Simulation summary

Calculations on the elementary step B2* → 2 B* on CoAl(110) with mixed Al/Co termination with rev-vdW-DF2 (remark: not checked against measurements; the surface itself rearranges) yield a ΔE_rxn (species adsorbed separately) of -0.93 eV.
With r2SCAN+rVV10//rev-vdW-DF2, we obtain for CH2CCCCH* + O* → CHCCCCH* + OH* on Mo(110) (remark: not checked against measurements) a ΔE_rxn (species adsorbed separately) of 0.53 eV.
With r2SCAN+rVV10//rev-vdW-DF2, we obtain for the Al(CH3)3* + RhCl3* → Al(CH3)3Cl* + RhCl2* step on the (110) surface of RhAl with mixed Al/Rh termination (remark: this method puts whole depositions too far uphill; a pose with a barely broken bond is lower) a ΔE_rxn (species adsorbed separately) of -0.41 eV.
With r2SCAN+rVV10//rev-vdW-DF2, we obtain for CH3CH(CH3)NC(CH3)N* → CH3C(CH3)NC(CH3)N* + H* on Cu(111) (remark: not checked against measurements) a ΔE_rxn (species adsorbed separately) of 0.44 eV.
With r2SCAN+rVV10, we obtain for the reaction [C2H6N]* + AlMe2(OiPr) → Me* + [C2H6N]AlMe(OiPr) (AlMe2(OiPr) = isopropoxodimethylaluminium) at a full inhibitor layer of bis(dimethylamino)dimethylsilane (bound by SiMe2(NMe2)2 → SiC4H12N* + C2H6N*; 1.3 per nm²) on bare tungsten(110) (1.48 nm² surface unit cell) (remark: not checked against measurements; the separated products may be too high) a ΔE_rxn (separated reactants → separated products) of 0.69 eV.
Calculations on the reaction MoOF4 → MoOF3* + F* (with one of the surface's OH pulled off it and onto the Mo) on amorphous Al2O3 with 7.2 OH per 100 Å² of surface (1.11 nm² surface unit cell) with HSE06-D3(BJ)//r2SCAN+rVV10 (remark: not checked against measurements; one patch of a glass that a learned potential made; the slab has a lower form) yield a reaction energy from the separated reactants to the adsorbed products of -2.13 eV.
Calculations on SiFI(ads) → SiI(ads) + F(ads) on Ni-terminated δ-Ni2Si(100) (axes b < a < c) with optB88-vdW//rev-vdW-DF2 (remark: not checked against measurements; an adsorbate has partly split; a bond is so stretched that an adsorbate may be little more than its pieces) yield a ΔE_rxn (species adsorbed separately) of 0.76 eV.
With rev-vdW-DF2, we obtain for the transfer of one H atom from adsorbed cyclo[CH2CHCHCHCHCH] to the Ru(10-11) surface to leave adsorbed C6H6 (remark: not checked against measurements) a ΔE_rxn (species adsorbed separately) of -0.80 eV.
Calculations on the reaction [C5H7O2]* + HfCp(OMe)3 → OMe* + [C5H7O2]Hf(C5H5)(OMe)2 (HfCp(OMe)3 = (cyclopentadienyl)trimethoxohafnium) at a full inhibitor layer of acetylacetone (enol) (bound by Hacac + NH2* → C5H7O2* + NH3; 3.4 per nm²), less one molecule per cell, on amorphous Si3N4 with 4.3 NH2 and 4.3 NH per nm² (1.16 nm² cell) with HSE06-D3(BJ)//r2SCAN+rVV10 (remark: not checked against measurements; its edge-sharing tetrahedra may be unusually reactive; one patch of a glass that a learned potential made; the slab has a lower form) yield a reaction energy from the separated reactants to the adsorbed products of -1.63 eV and a ΔE_rxn (separated reactants → separated products) of -0.41 eV.
With r2SCAN+rVV10//rev-vdW-DF2, we obtain for the reaction Sc(cyclo[CCHCHCHCH])* → Sc* + cyclo[CCHCHCHCH]* on Al/Sc-terminated Al3Sc(111) precovered with 13.8 Al per nm² (1.16 nm² surface supercell) (remark: this method puts whole depositions too far uphill; the surface itself rearranges) a ΔE_rxn (species adsorbed separately) of 2.16 eV.
Calculations on the reaction Si-H + NH3 → Si-NH2 + H2 of one molecule with one Si-H bond in hydrogenated amorphous silicon carbonitride (SiCN:H) with 39% H (modelled as Si36N22C28H54) (at one 1.49 Å bond picked as typical, with the attacked Si bonded to 2 H and 2 C, and the leaving H to 1 Si) with rev-vdW-DF2 on r2SCAN+rVV10 geometries (remark: the same calculation in r2SCAN+rVV10 missed its lab check on reaction energies; the glass is a bond-switching model; includes a lasting rearrangement of the glass) yield a reaction energy (relative to the gas-phase molecule and pristine glass, by-product in the gas phase, negative if exothermic) of -0.35 eV.
Calculations on the conversion of adsorbed ethylcyclopentadiene to surface-bound ethylcyclopentadienyl and atomic hydrogen on Ir(211) (EtCpH: 1-ethylcyclopentadiene) with r2SCAN+rVV10//rev-vdW-DF2 (remark: not checked against measurements) yield a ΔE_rxn (species adsorbed separately) of -0.39 eV.